Task: estimate the RPBE on r²SCAN+rVV10 geometries result for a shorted FeCAP made of (001)-oriented Pca21 ZrO₂ and (111)-oriented, titanium-terminated TiN electrodes (8 cation planes thick, rock-salt TiN strained to fit the film, abrupt single-domain model, polarization counted from cubic fluorite, with 1 O removed for each outermost cation at its top interface, polarized away from the top interface) (remark: not checked against measurements; includes any change in the interface's reconstruction).
Answer: uncorrected oxygen removal energy at the stoichiometric interface with respect to O₂ at 0 K 4.72 eV per O removed

Task: estimate the RPBE on r²SCAN+rVV10 geometries result for a shorted FeCAP made of (001)-oriented Pca21 Hf₀.₅Zr₀.₅O₂ and (111)-oriented, nitrogen-terminated TiN electrodes (8 cation planes thick, ordered alloy, rock-salt TiN strained to fit the film, abrupt single-domain model, polarization counted from cubic fluorite, with 1 O removed for each outermost cation at its top interface, polarized toward the top interface) (remark: not checked against measurements; an electrode reconstructed; an electrode reconstructed in the reference capacitor; includes any change in the interface's reconstruction).
Answer: uncorrected oxygen removal energy at the stoichiometric interface with respect to O₂ at 0 K 2.05 eV per O removed

Q: What does RPBE on r²SCAN+rVV10 geometries give for a shorted capacitor of polar (Pca21) HfO2 (001) between Ti-ended TiN(111) electrodes (8 cation planes thick, rock-salt TiN strained to fit the film, abrupt single-domain model, polarization counted from cubic fluorite, with 1 O removed for each outermost cation at its top interface, polarized away from the top interface) (remark: not checked against measurements; an energy is sensitive to spin; includes any change in the interface's reconstruction)?
A: The uncorrected oxygen removal energy at the stoichiometric interface with respect to O₂ at 0 K is 4.76 eV per O removed.

Task: estimate the PBEsol on r²SCAN+rVV10 geometries result for the short-circuited W(110)/Pca2_1-HfO₂(001)/W(110) heterostructure (8 cation planes thick, bcc W strained to fit the film, abrupt single-domain model, polarization counted from cubic fluorite, with 1/2 O removed for each outermost cation at its top interface, polarized away from the top interface) (remark: not checked against measurements; includes any change in the interface's reconstruction).
Answer: uncorrected oxygen removal energy at the stoichiometric interface with respect to O₂ at 0 K 4.19 eV per O removed